Calculated properties

formula, case, functional, remark, result
Ti3AlC(001)/m-HfO2(001)/Ti3AlC(001) stack, C atom (bonded to 6 Ti at 2.02 to 2.10 Å; 2.9 Å from the defect's centre; 2.0 Å into the electrode from the electrode's outer plane) at interstitial H (4.1 Å into the electrode from the electrode's outer plane) in a stack, LAK ΔSCF on r²SCAN geometries, atoms' shifts narrowly missed their lab check; one small model of the interface; the stack's own moments are left out, "XPS binding energy of C 1s with respect to the Fermi level, calibrated to a single experimental line 282.05 eV; C 1s XPS chemical shift from the mean line of the electrode interior in the defect-free stack 0.04 eV"
gas-phase dissociative electron attachment e⁻ + GaCl2(Me-amd) → GaCl(Me-amd)⁻ + Cl, "Me-amd: N,N'-dimethylacetamidinato", PBE0-D3(BJ)//ωB97X-D3(BJ), not checked against measurements, 0 K thermochemical threshold energy 2.75 eV
"Pt(MeCp)Me3 adsorbed on bare CoSi2(111), ending in a Si-Co-Si trilayer", molecularly adsorbed at 0.91 per nm², rev-vdW-DF2, not checked against measurements, adsorption energy E_ads (negative = exothermic) -0.69 eV
initial complex of NbCl5 with SiH(CH3)3 on the gas-phase ligand-exchange pathway to NbHCl4 + SiCl(CH3)3, calculated as a singlet, ωB97X-D3(BJ), -, d(Nb–Cl) for the bond broken by the reaction 2.32 Å; Mayer bond order of the Nb–Cl bond broken in the reaction 1.09; d(Si–H) for the bond broken by the reaction 1.51 Å; Mayer bond order of the Si–H bond broken in the reaction 0.60; Nb-H bond distance (bond that forms during the reaction) 1.99 Å; niobium-hydrogen bond order from Mayer analysis for the bond that the reaction forms 0.26